Ru(OH)(a) → RuO(a) + H(a) on the Ru(0001) facet by RPBE//rev-vdW-DF2 → reaction barrier measured from the adsorbed reactant 1.55 eV
CH3CH(a) → CH3C(a) + H(a) on the Mo(321) facet by rev-vdW-DF2 (remark: this method missed its lab check) → reaction barrier measured from the adsorbed reactant 0.27 eV